| Compound | Space group | Case | Method | Surface energy [J/m2] |
|---|---|---|---|---|
| FrAt | Pm-3m | (110) surface, 16.5 Å film | r2SCAN meta-GGA | 0.13 |